Simulation summary

- Hf5IrNi2 intermetallic in Fmmm: r2SCAN density of states within about 0.4 eV of the Fermi level 0.923 states/eV per atom
- BaZnGa intermetallic in P6_3/mmc, Sr on the Ba site, sublattice concentration 1/8: HSE06 substitution energy 0.0 eV
- Mg9InGa2 intermetallic in P4/mmm: PBEsol formation energy -0.1 eV per atom
- LaYRu4 intermetallic in F-43m, neutral missing Ru atom, 24-atom supercell: optPBE-vdW density of states within about 0.4 eV of the Fermi level 1.263 states/eV per atom
- Fe4CoPt3 intermetallic in C2/m, Ag on the Pt site (next to 4 Co and 8 Fe), sublattice concentration 1/12: PBEsol density of states within about 0.4 eV of the Fermi level 0.898 states/eV per atom, spin polarisation near the Fermi level -34.52 %, net spin moment of the cell 53.79 μB, largest spin moment on one atom 2.798 μB
- Hf3ZrRh2 intermetallic in P4mm, Ti on the Hf site (next to 5 Hf, 4 Rh and 4 Zr), sublattice concentration 1/12: r2SCAN substitution energy 0.2 eV
- LiRaAgAs2 (lithium radium silver arsenide) in I-4m2: r2SCAN+SOC density of states within about 0.4 eV of the Fermi level 0.175 states/eV per atom
- BaZn2Sb2 (barium zinc antimonide), thin film exposing the (100) face, slab thickness of about 13 Å, indexed in the ordered cell, Zn atoms nearest the surface replaced with Cu: PBEsol (remark: doubtful) density of states within about 0.2 eV of the Fermi level 0.275 states/eV per atom